Computed values

Calculations on Cu3KNi5 in P63/mmc, hexagonal with r²SCAN yield a density ρ of 6.43 g/cm3, an E_compound − E_competing phases of 358 meV per atom, an E_coh per atom of 3.62 eV atom⁻¹ and an electronic DOS g(E_F) of 1.07 per eV per atom.

With r2SCAN+rVV10, we obtain for Co3MnSe4 in P-42m, tetragonal a density ρ of 5.68 g/cm3, an E_compound − E_competing phases of 111 meV per atom, an E_coh per atom of 4.00 eV atom⁻¹ and an electronic DOS g(E_F) of 0.34 per eV per atom.

Calculations on Cu3SF in P213 with r2SCAN+rVV10 yield a density ρ of 5.74 g/cm3, an E_compound − E_competing phases of 94 meV per atom and an E_coh per atom of 3.87 eV atom⁻¹.

With r²SCAN, we obtain for MoNSc2 in P4/mmm, tetragonal a density ρ of 5.48 g/cm3, an E_compound − E_competing phases of 31 meV per atom, an E_coh per atom of 5.69 eV atom⁻¹ and an electronic DOS g(E_F) of 0.42 per eV per atom.

Calculations on Al3CuMn2 in P-3m1, trigonal (no spin) with r²SCAN yield a density ρ of 5.74 g/cm3, an E_coh per atom of 3.52 eV atom⁻¹ and an electronic DOS g(E_F) of 1.056 per eV per atom.

Calculations on Cu5O4Ru in P21/m, monoclinic with r²SCAN yield a density ρ of 6.77 g/cm3, an E_compound − E_competing phases of 50 meV per atom, an E_coh per atom of 4.33 eV atom⁻¹ and an electronic DOS g(E_F) of 0.19 per eV per atom.

With r2SCAN+U, we obtain for Cu20Fe2O13 in C2, monoclinic a density ρ of 5.67 g/cm3 and an E_compound − E_competing phases of 37 meV per atom.

Calculations on C2Co11Mn7 in P42/m, tetragonal with r²SCAN yield a density ρ of 7.76 g/cm3, an E_coh per atom of 4.51 eV atom⁻¹ and an electronic DOS g(E_F) of 0.251 per eV per atom.